formula  symmetry  case  theory  result
Ni$_4$PdS$_8$  F-43m, No. 216  -  GGA-PBEsol  ΔE$_f$ -0.4 eV per atom
Bi$_2$SSe$_2$(100) slab  Pnma, No. 62  thickness t = 11.5 Å  TASK  EA 3.7 eV